compound; symmetry; theory; result
Rb2PaI5Br; I4mm; r2SCAN+rVV10 shifted to the HSE06 gap; "refractive index at 589 nm (E ⊥ c) 1.89; index of refraction along c at a wavelength of 589 nm 1.87"
Sr4Bi2O9; P21/c; r2SCAN shifted to the HSE06 gap; "refractive index along the b axis at 589 nm 2.18; n (λ = 589 nm, E at 39° to c) 2.19; refractive index at 589 nm for light polarized at 14° to a 2.22"
CsRb3Zn2Pb2; Pm; r2SCAN shifted to the HSE06 gap; "refractive index along the b axis at 589 nm 4.02; refractive index at 589 nm for light polarized at 28° to a 2.66; n (λ = 589 nm, E at 47° to c) 5.00"
monoclinic CeS6Sc2Tl3; C2/m, monoclinic; r2SCAN+rVV10 shifted to the HSE06 gap; "refractive index along the a axis at 589 nm 2.62; refractive index along the b axis at 589 nm 2.62; n(589 nm, E ⊥ ab) 2.73"